{"formula": "orthorhombic BiPO4", "sg": "No. 63", "case": "(100)-oriented surface, thickness t = 10.5 Å", "xc": "PBEsol", "VBM depth below vacuum [eV]": 7.39}
{"formula": "tetragonal SnS2", "sg": "No. 122", "case": "(110)-oriented surface, thickness t = 8.1 Å", "xc": "PBEsol", "E_surf [J m-2]": 0.59}